DFT results

## Al₂VO₄ (#115), neutral vanadium monovacancy, V-rich regime
r2SCAN+U results
defect formation energy: 0.49 eV

## Cd₃(CO₃)(SeO₃)(OH)₂ (#62)
r2SCAN results
E_f: -1.27 eV atom⁻¹

## Mg₃Mo₆As₂Se₆ (#148)
r2SCAN results
mass per unit volume: 6.14 g/cc
E_coh per atom: 4.18 eV atom⁻¹

## La₆TaN₈ (#225)
r2SCAN results
E_f: -1.37 eV atom⁻¹

## Er₁₁Ni₈Bi₁₁ (#5)
HSE06 results
remark: 4f levels left out
computed band gap Eg: 0.00 eV

## Zn4SeS3 (P-43m)
r2SCAN results
mean atomic volume: 20.3 Å³/atom

## OsIrSiP7 (P21), (101) surface
r2SCAN results
surface energy γ: 1.56 J/m2

## NaSr5Zn6O12 (Pmn21)
r2SCAN results
remark: the magnetic order is undecided
magnetic moment per atom: 0.04 Bohr magnetons per atom